clean W(100), one impact of a neutral 15 eV He atom, incident along the normal, on a line that passes 1.86 Å from W at the top and 1.91 Å from W at the top, slab at 0 K, depths below the host's highest atom, negative above it by r²SCAN molecular dynamics (remark: one trajectory, not a mean) → kinetic energy of the projectile (at 253.9 fs) 0.14 eV
initially clean Si(100)-p(2×2) buckled-dimer surface with F at a coverage of 13.5 × 10¹⁴ cm⁻², one impact of a neutral 25 eV Ne atom, incident along the normal, on a line that passes 0.72 Å from F 1.0 Å above the top and 1.81 Å from Si 0.2 Å below the top, slab at 0 K, depths below the host's highest atom, negative above it by r²SCAN molecular dynamics (remark: one trajectory, not a mean) → kinetic energy of the projectile (at 27.4 fs) 10.20 eV, kinetic energy of the projectile (at 34.4 fs) 7.05 eV, kinetic energy of the projectile (at 51.6 fs) 5.93 eV, kinetic energy of the projectile (at 80.6 fs) 2.31 eV, kinetic energy of the projectile (at 121.5 fs) 2.46 eV, kinetic energy of the projectile (at 148.1 fs) 2.53 eV
F-exchanged β-Si₃N₄(0001) (6.0 NH₂ and 6.0 NH per nm², 4.0 NH₂→F exchanges per nm²), one impact of a neutral 50 eV Ar atom, incident along the normal, aimed at a point 0.1 Å from the highest Si atom, on a line that passes 0.54 Å from H 0.8 Å above the top and 0.95 Å from N at the top, slab at 0 K, depths below the host's highest atom, negative above it by r²SCAN molecular dynamics (remark: one trajectory, not a mean) → kinetic energy of the projectile (at 29.5 fs) 15.60 eV, kinetic energy of the projectile (at 31.7 fs) 10.72 eV, kinetic energy of the projectile (at 57.2 fs) 2.53 eV, kinetic energy of the projectile (at 74.9 fs) 2.66 eV, kinetic energy of the projectile (at 92.5 fs) 2.95 eV, kinetic energy of the projectile (at 126 fs) 3.06 eV
1L-MoS₂, one impact of a neutral 5 eV O atom, incident along the normal, aimed at a point 0.1 Å from the highest Mo atom, on a line that passes 1.77 Å from S at the top and 1.80 Å from S at the top, slab at 0 K, depths below the host's highest atom, negative above it by r²SCAN molecular dynamics (remark: the total energy wasn't well conserved; one trajectory, not a mean) → kinetic energy of the projectile (at 1.2 fs) 5.05 eV, kinetic energy of the projectile (at 9.2 fs) 5.07 eV, kinetic energy of the projectile (at 17.3 fs) 4.85 eV, kinetic energy of the projectile (at 25.8 fs) 4.13 eV, kinetic energy of the projectile (at 35.2 fs) 3.10 eV, kinetic energy of the projectile (at 50 fs) 1.66 eV
clean TiN(100) surface, one impact of a neutral 50 eV Ar atom, incident at 75° from the normal, on a line that passes 1.24 Å from N at the top and 1.97 Å from Ti 0.2 Å below the top, slab at 0 K, depths below the host's highest atom, negative above it by r²SCAN molecular dynamics (remark: one trajectory, not a mean) → kinetic energy of the projectile (at 153.2 fs) 43.76 eV
hydroxylated monoclinic HfO₂(001), 7.6 bridging OH groups per square nanometre, one impact of a neutral 25 eV Ar atom, incident along the normal, aimed at a point 0.1 Å from the highest Hf atom, on a line that passes 1.83 Å from O at the top and 1.78 Å from O 0.3 Å below the top, slab at 0 K, depths below the host's highest atom, negative above it by r²SCAN molecular dynamics (remark: one trajectory, not a mean) → kinetic energy of the projectile (at 1.2 fs) 25.03 eV, kinetic energy of the projectile (at 7.1 fs) 25.02 eV, kinetic energy of the projectile (at 13 fs) 24.69 eV, kinetic energy of the projectile (at 18.9 fs) 23.02 eV, kinetic energy of the projectile (at 26.3 fs) 12.54 eV, kinetic energy of the projectile (at 30.5 fs) 2.20 eV
Ge(100)-(2×1), with one Cl on each dimer atom, one impact of a neutral 25 eV Ar atom, incident along the normal, on a line that passes 0.90 Å from Cl 2.0 Å above the top and 0.65 Å from Ge at the top, slab at 0 K, depths below the host's highest atom, negative above it by r²SCAN molecular dynamics (remark: one trajectory, not a mean) → kinetic energy of the projectile (at 1.2 fs) 25.01 eV, kinetic energy of the projectile (at 7.1 fs) 24.94 eV, kinetic energy of the projectile (at 13 fs) 24.09 eV, kinetic energy of the projectile (at 19.3 fs) 19.33 eV, kinetic energy of the projectile (at 25.1 fs) 11.13 eV, kinetic energy of the projectile (at 26.9 fs) 9.50 eV
free-standing SLG, one impact of a neutral 50 eV Ar atom, incident at 55° from the normal, on a line that passes 1.92 Å from C at the top and 1.27 Å from C at the top, slab at 0 K, depths below the host's highest atom, negative above it by r²SCAN molecular dynamics (remark: one trajectory, not a mean) → kinetic energy of the projectile (at 26.5 fs) 36.18 eV, kinetic energy of the projectile (at 27.4 fs) 35.09 eV, kinetic energy of the projectile (at 36.5 fs) 26.95 eV, kinetic energy of the projectile (at 54.1 fs) 23.66 eV, kinetic energy of the projectile (at 72.1 fs) 24.43 eV, kinetic energy of the projectile (at 84.1 fs) 24.52 eV
α-quartz SiO₂(0001), geminal silanol density 9.7 nm⁻², loaded with 5.6 nm⁻² HF, one impact of a neutral 50 eV Ar atom, incident along the normal, aimed at a point 0.1 Å from the highest Si atom, on a line that passes 0.63 Å from O 3.1 Å above the top and 0.63 Å from H 2.6 Å above the top, slab at 0 K, depths below the host's highest atom, negative above it by r²SCAN molecular dynamics (remark: the total energy wasn't well conserved; one trajectory, not a mean) → kinetic energy of the projectile (at 25.7 fs) 16.78 eV, kinetic energy of the projectile (at 33.1 fs) 14.39 eV, kinetic energy of the projectile (at 48.7 fs) 11.58 eV, kinetic energy of the projectile (at 99 fs) 0.41 eV, kinetic energy of the projectile (at 202.9 fs) 1.71 eV, kinetic energy of the projectile (at 243.6 fs) 1.84 eV
1L-WSe₂, one impact of a neutral 25 eV Kr atom, incident along the normal, aimed at a point 0.1 Å from the highest W atom, on a line that passes 1.84 Å from Se at the top and 1.87 Å from Se at the top, slab at 0 K, depths below the host's highest atom, negative above it by r²SCAN molecular dynamics (remark: one trajectory, not a mean) → kinetic energy of the projectile (at 78.8 fs) 0.92 eV, kinetic energy of the projectile (at 114.7 fs) 2.24 eV, kinetic energy of the projectile (at 141.5 fs) 3.09 eV, kinetic energy of the projectile (at 164.7 fs) 3.81 eV, kinetic energy of the projectile (at 186.3 fs) 4.04 eV
initially bare Cu(111), after adding 9.1 Cl per nm², one impact of a neutral 15 eV Ar atom, incident along the normal, aimed at a point 0.1 Å from the middle of the widest gap between the top atoms, on a line that passes 0.09 Å from Cu 0.5 Å below the top and 1.39 Å from Cu 2.5 Å below the top, slab at 0 K, depths below the host's highest atom, negative above it by r²SCAN molecular dynamics (remark: one trajectory, not a mean) → kinetic energy of the projectile (at 1.3 fs) 15.06 eV, kinetic energy of the projectile (at 8.9 fs) 15.01 eV, kinetic energy of the projectile (at 16.6 fs) 14.82 eV, kinetic energy of the projectile (at 24.3 fs) 13.86 eV, kinetic energy of the projectile (at 34.9 fs) 1.40 eV, kinetic energy of the projectile (at 60.2 fs) 2.11 eV